Simulation summary

GaIn$_{3}$Se$_{3}$S in R3m, #160; rev-vdW-DF2 (remark: without LO-TO splitting); top zone-centre optical mode 265 cm⁻¹
Mo$_{3}$W$_{2}$Nb$_{3}$ in Immm, #71; PBEsol; θ$_{D}$^el 401.4 K
GaIn$_{4}$N$_{4}$As in I-4m2, #119; MS0; atomic volume 16.8 Å3/atom
C$_{5}$BCl$_{2}$MnO$_{5}$ in Fdd2, #43; r²SCAN0; calculated band gap 6.11 eV
monoclinic TiFeSe2F2 in Pm; rev-vdW-DF2; DOS within ~0.2 eV of E$_{F}$ 0.712 states/eV per atom; spin polarization ratio near the Fermi energy -82.29 %; highest spin moment of any atom 3.227 μB
Ir$_{2}$VTiY in I-4m2, #119; TM; formation energy -0.58 eV per atom
Mo2FeGaN in P4/mmm; r2SCAN; atomic volume 12.7 Å3/atom
Co$_{2}$KS$_{2}$ in I4/mmm, #139; PBEsol+SOC (remark: doubtful: the result may owe much to the strain of another method's geometry); highest spin moment of any atom 1.758 μB
Ir$_{6}$Y$_{2}$B in Fm-3m, #225, +2% equibiaxial strain in (001); r2SCAN; density 15.79 g/cc; ⟨d$_{NN}$⟩ 2.304 Å; minimum first-shell coordination distance d$_{min}$ of B 2.102 Å; longest center-to-vertex distance in the B coordination polyhedron 2.154 Å; perpendicular strain ε$_{⊥}$ along the (001) normal -1.727 %
InTi$_{2}$N in R-3m, #166; PBEsol; DOS within ~0.2 eV of E$_{F}$ 0.685 states/eV per atom; mean Fermi speed 2.456 10⁵ m/s
oxygen in P4$_{2}$/mnm, #136, at 8 gigapascals; HSE06+D3; volume change -37.13 %
HfLi$_{2}$BaSe$_{4}$ in I-42m, #121; LDA; harmonic mean of the directional hole effective masses 0.744 m_0